First-principles data

Crystal & Case & Method & Remark & Result \\
\hline
α-cristobalite SiO2(101) with 4.9 single silanols per nm² & band of the Si-O stretch of OH bonded to Si (the lower in wavenumber of 2 such; 2 modes per cell) at the reacting site after the step O-Ru(C5H5)(CO)2* + H2O → O-Ru(OH)(CO)2* + CpH (earlier: RuCpEt(CO)2 binds at O-H and loses Et as C2H6), 1.6 nm² cell & r2SCAN+rVV10 & the product may have lower forms & average interatomic distance in the bonds that stretch 1.626 Å; axial component of the bond's Cartesian interatomic force constant 27.0 eV/Å²; relative weight of the specified vibration in the band 77 % \\
bare (0001)-oriented Ru & band of the symmetric C-H stretch of CH3 bonded to three Ru (one mode per cell) at the reacting site after the step NMe2* → NMe* + CH3* (earlier: NMe2 is adsorbed alone), simulation cell of 1.0 nm² & DFT (PBEsol) & the product may have lower forms & average interatomic distance in the bonds that stretch 1.134 Å \\
amorphous InGaZnO4 with 6.9 OH per nm² & band of the O-H stretch of weakly hydrogen-bonded OH bonded to In and Zn (one mode per cell) at the reacting site after the step O-H* + O-SiH2(NHtBu)* → (O)2SiH2* + tBuNH2 (earlier: SiH2(NHtBu)2 binds at O-H and loses NHtBu as tBuNH2), 1.2 nm² cell & r2SCAN+rVV10 & one small patch, and a learned potential made the glass; the product may have lower forms & average interatomic distance in the bonds that stretch 0.967 Å; axial component of the bond's Cartesian interatomic force constant 47.9 eV/Å²; H···O hydrogen bond distance 2.27 Å \\
clean Si(001)-(2×1) surface & band of the Ge-C stretch of CH3 bonded to Ge (mixed with the twist of GeH2 bonded to C and Si; 2 modes per cell) at the reacting site after the step GeH3CH3(g) → GeH2CH3* + H* (at the two atoms of one dimer (bare Si and bare Si)), simulation cell of 2.4 nm² & r2SCAN+rVV10 & the product may have lower forms & average interatomic distance in the bonds that stretch 1.954 Å; axial component of the bond's Cartesian interatomic force constant 12.4 eV/Å²; relative weight of the specified vibration in the band 46 % \\
β-Si3N4(0001) with 6.0 F and 6.0 NH per nm² & band of the antisymmetric Si-N stretch of NH bonded to two Si (mixed with the bend of NH bonded to two Si; Si-F stretch of F bonded to Si; 9 modes per cell), 1.5 nm² cell & rev-vdW-DF2 & - & average interatomic distance in the bonds that stretch 1.703 Å \\
bare (111)-oriented Rh & band of the symmetric C-H stretch of CH3 bonded to Al (one mode per cell) at the reacting site before the step Cl* + AlMe2* → AlMe2Cl (earlier: AlMe2Cl monomer dissociates at its bond to Cl), simulation cell of 1.0 nm² & r2SCAN+rVV10 & - & average interatomic distance in the bonds that stretch 1.094 Å; axial component of the bond's Cartesian interatomic force constant 30.1 eV/Å² \\
bare (0001)-oriented Co & band of the S-C stretch of CH2 bonded to C and S (one mode per cell) at the reacting site after the step EtSH → SEt* + H* (EtSH dissociates at a bond to H), simulation cell of 0.8 nm² & rev-vdW-DF2 & the product may have lower forms & average interatomic distance in the bonds that stretch 1.860 Å \\
Ge(100)-2×1 saturated with one OH and one H per dimer (OH groups aligned on one side of the row) & band of the Ge-O stretch of OH bonded to Ge (3 modes per cell) at the reacting site before the step O-H* + Hf(NEtMe)4 → O-Hf(NEtMe)3* + HNEtMe, simulation cell of 1.3 nm² & DFT (PBEsol) & - & average interatomic distance in the bonds that stretch 1.814 Å \\
Ir(111), with a quarter layer of O in fcc hollows (2×2) & band of the C-C stretch of CH bonded to two C and Ir (mixed with the bend of CH bonded to two C and Ir; the higher in wavenumber of 2 such; one mode per cell) at the reacting site after the step RuCp2 → Ru(C5H5)* + C5H5*, simulation cell of 1.0 nm² & r2SCAN+rVV10 & the product may have lower forms & average interatomic distance in the bonds that stretch 1.422 Å; axial component of the bond's Cartesian interatomic force constant 29.2 eV/Å²; relative weight of the specified vibration in the band 50 % \\
bare (110)-oriented Mo & band of the symmetric C-H stretch of CH3 bonded to Al (one mode per cell) at the reacting site after the step AlMe2(OiPr) → AlMe(OiPr)* + Me*, simulation cell of 1.1 nm² & DFT (PBEsol) & the product may have lower forms & average interatomic distance in the bonds that stretch 1.104 Å \\
OH-terminated α-Al$_2$O$_3$(0001) with 15.3 bridging OH nm⁻² & band of the O-H stretch of weakly hydrogen-bonded OH bonded to two Al and Mo (one mode per cell) at the reacting site before the step O-H* + (O)2MoF4* → (O)3MoF3* + HF (earlier: MoF6 binds at O-H and loses F as HF, then the grafted group loses F as HF to another O-H), simulation cell of 1.4 nm² & r2SCAN+rVV10 & - & average interatomic distance in the bonds that stretch 0.963 Å; axial component of the bond's Cartesian interatomic force constant 48.4 eV/Å²; H···O hydrogen bond distance 2.30 Å \\